Relaxed structures from a DFT study of these cases:
- bulk polar (Pca21) Hf0.5Zr0.5O2; ordered alloy, stress-free
- bulk bcc Nb; stress-free
- a shorted capacitor of polar (Pca21) Hf0.5Zr0.5O2 (001) between Nb(001) electrodes; 8 cation planes thick, ordered alloy, bcc Nb strained to fit the film, abrupt single-domain model

They can include metastable forms, forms that only their symmetry keeps from distorting, and reference structures, such as a clean host or a free molecule. Many lattices were held, and may come from another functional. Learned potentials proposed many of the starting structures, and made any amorphous part.

A periodic stack of film and electrode (16 Hf, 30 Nb, 64 O and 16 Zr atoms), relaxed in r2SCAN+rVV10 with its third lattice vector free:
126
Lattice="5.2469 5.0351 0 -5.2438 5.0351 0 0.8143 -1.2738 31.1436" pbc="T T T"
O 0.798 6.653 0.61
O 0.784 1.572 0.66
O 3.429 6.04 0.675
O -1.783 6.056 0.673
O -1.158 3.601 1.138
O -3.82 4.035 1.114
O -1.175 8.652 1.132
O 1.397 4.064 1.18
Hf 0.195 2.634 2.433
Zr -2.425 5.016 2.404
Zr 2.834 5.029 2.441
Hf 0.215 7.671 2.401
O -3.291 6.7 3.143
O 1.948 6.701 3.147
O -0.665 0.977 3.195
O -0.65 6.005 3.168
O -1.366 3.638 3.673
O 3.89 3.63 3.674
O -4.008 4.011 3.673
O 1.24 4.004 3.698
Zr -2.748 2.643 4.959
Zr 2.497 2.642 4.961
Hf -0.13 4.986 4.954
Hf 5.121 4.976 4.961
O 0.736 1.633 5.69
O -1.884 5.965 5.661
O 3.36 5.964 5.661
O 0.738 6.671 5.69
O -1.171 3.614 6.22
O 4.076 3.614 6.224
O -3.812 4.007 6.218
O 1.432 4.007 6.228
Hf 0.211 2.65 7.484
Zr -2.415 4.995 7.493
Zr 2.831 4.998 7.49
Hf 0.215 7.681 7.485
O -0.645 0.956 8.208
O 1.969 1.674 8.19
O -0.647 5.989 8.206
O 1.97 6.705 8.189
O -1.348 3.621 8.757
O 3.904 3.624 8.758
O -3.988 4.017 8.752
O 1.256 4.017 8.762
Zr -2.753 2.633 10.028
Zr 2.503 2.652 10.017
Hf -0.127 4.986 10.013
Hf 5.12 4.978 10.014
O 0.741 1.641 10.749
O 3.363 5.95 10.694
O -1.897 5.958 10.695
O 0.713 6.686 10.727
O -1.171 3.618 11.291
O 4.075 3.616 11.303
O -3.829 4.014 11.278
O 1.436 4.018 11.295
Hf 0.231 2.652 12.529
Zr -2.435 5.012 12.52
Zr 2.85 5.011 12.556
Hf 0.219 7.691 12.567
O 2.02 6.768 13.134
O -0.622 0.958 13.238
O 1.998 1.697 13.265
O -0.667 5.98 13.256
O -1.34 3.632 13.815
O 1.269 4.039 13.833
O -3.98 4.065 13.825
O 3.921 3.623 13.858
Hf -0.187 4.917 15.042
Hf -0.161 -0.001 15.095
Zr -2.749 2.677 15.065
Zr 2.454 2.694 15.114
O 0.777 6.641 15.504
O 0.768 1.671 15.747
O 3.343 6.009 15.691
O -1.68 6.175 16.023
O -1.275 3.628 16.39
O 3.922 3.742 16.415
O -3.943 3.984 16.394
O 1.309 4.081 16.404
Hf -0.046 7.429 17.172
Hf 0.186 2.695 17.64
Zr -2.455 4.861 17.744
Zr 2.717 5.058 17.68
O -0.744 0.98 18.245
O 1.796 6.925 18.195
O 1.849 1.627 18.364
O -0.68 5.971 18.47
Nb 0.688 0.396 19.825
Nb -2.058 1.813 19.906
Nb 2.27 3.124 19.933
Nb -0.48 4.539 19.967
Nb 0.35 7.464 19.968
Nb 0.275 2.489 21.636
Nb -2.886 3.664 21.567
Nb 1.397 5.539 21.634
Nb -1.816 6.494 21.63
Nb 4.346 4.478 21.652
Nb -0.745 4.594 23.243
Nb 1.309 0.532 23.255
Nb -1.811 1.589 23.25
Nb 2.437 3.547 23.263
Nb 0.313 7.589 23.293
Nb -1.794 6.608 24.941
Nb 0.305 2.553 24.961
Nb -2.817 3.605 24.963
Nb 4.508 4.562 24.966
Nb 1.346 5.617 24.984
Nb 1.343 0.418 26.607
Nb -1.794 1.596 26.568
Nb 2.342 3.572 26.589
Nb -0.644 4.652 26.605
Nb 0.307 7.667 26.612
Nb 1.498 5.921 28.24
Nb 3.267 1.641 28.257
Nb 0.329 2.237 28.303
Nb 4.181 4.5 28.309
Nb -2.349 3.65 28.414
O 4.294 2.919 29.736
O 1.762 7.4 29.741
O 1.719 2.309 29.819
O -0.916 2.959 29.866
Zr -1.911 1.386 30.993
Hf 5.878 3.671 31.039
Zr 3.27 1.387 31.124
Hf 0.705 3.686 31.092
